DD-r2SCAN predicts that Ir_{Ti} in rutile TiO2 (total magnetic moment 2 μB for q = +1 and 1 μB for q = 0) (remark: depends on the cell's size; the host also self-traps holes; such values missed their lab check) has a vertical PL energy, valence band hole captured by the defect at q = 0 of 0.90 eV and a vertical photoionization energy for hole emission from charge state +1 of 2.29 eV. DFT-HSE06 predicts that Si_{i} in Si (total magnetic moment 1 μB for q = +1 and 0 μB for q = 0, metastable configuration at q = 0) (remark: one charge is never the lowest (negative U); such energies were too low in their lab check) has a vertical emission energy for radiative electron capture at charge state +1 of 0.20 eV, a vertical photoionization energy for electron emission from charge state 0 of 0.83 eV, a vertical PL energy, valence band hole captured by the defect at q = 0 of 0.31 eV and a vertical photoionization energy for hole emission from charge state +1 of 0.94 eV.